With DFT-PBE, we obtain for the (100) facet of orthorhombic WCrSi4 [#65] (8.9 Å film) (remark: doubtful: it includes the strain energy of another functional's geometry) an E_surf of 2.12 J/m^2.